Computed values

| crystal | symmetry | case | measured | method | remark | computed electronic band gap [eV] |
|---|---|---|---|---|---|---|
| WRh2Cu | - | (100) film, about 8 Å thick ({110} on the underlying tetragonal axes) | - | HSE06 | - | 0.0 |
| La5As4Bi | R-3m, no. 166 | - | - | N12 | - | 0.0 |
| Bi4Sb2SeTe8 | Cm, no. 8 | isolated sheet, 2-layer | - | HSE06+D3(BJ) | - | 0.9 |
| γ-MnO2 | C2/m, no. 12 | (001) surface, d_slab = 19.6 Å | bulk MnO2 (β, P42/mnm): band gap 0.26 eV | HISS | not the ground state | 2.4 |
| LuPb2 | I4/mmm, no. 139 | - | - | PBEsol | - | 0.0 |
| WPt4Cu3 | I4/mmm, no. 139 | (100) surface, d_slab = 9.7 Å | - | HSE06 | - | 0.0 |
| Ag4Zn5Al | P4/mmm, no. 123 | (110) surface, d_slab = 3.9 Å | - | r2SCAN | - | 0.0 |
| RuInO4 | P2/c, no. 13 | - | - | r2SCAN | not the ground state | 0.2 |
| Sn2ZnO3 | Pmn21, no. 31 | isolated sheet, layer number N = 1 | - | HSE12 | - | 3.3 |
| YSc2Sb3 | I4/mmm, no. 139 | - | - | r2SCAN-L | - | 0.0 |
| W2Ru5Cu | Amm2, no. 38 | - | - | r2SCAN | - | 0.0 |
| KTlO2 | R-3m, no. 166 | (11-20) surface, d_slab = 5.2 Å | - | HSE06 | - | 2.8 |